First-principles data

At the PBEsol level, the band of the Hf-O stretch of OH bonded to Hf and In (mixed with the symmetric In-C stretch of CH3 bonded to In; In-O stretch of OH bonded to Hf and In; one mode per cell) at the reacting site after the step O-H* + InMe3 → O-InMe2* + CH4 on hydroxylated monoclinic HfO2(-111), with 2.3 terminal OH and 2.3 bridging OH per nm² (1.3 nm² cell) (remark: not checked against measurements; another conformer than in r2SCAN+rVV10; noisy force constants; the product may have lower forms; less sure, as it couples to atoms that were held) shows an absolute IR intensity A per cell (E-field perpendicular to the surface) of 0.7 km/mol.
At the r2SCAN+rVV10 level, the band of the Si-N stretch of NH bonded to Hf and Si (one mode per cell) at the reacting site after the step N-H* + Hf(NEtMe)4 → N-Hf(NEtMe)3* + HNEtMe on β-Si3N4(0001) surface terminated with 6.0 NH2 and 6.0 NH per nm² (1.5 nm² cell) (remark: not checked against measurements; the product may have lower forms) shows an absolute IR intensity A per cell (E-field perpendicular to the surface) of 73 km/mol.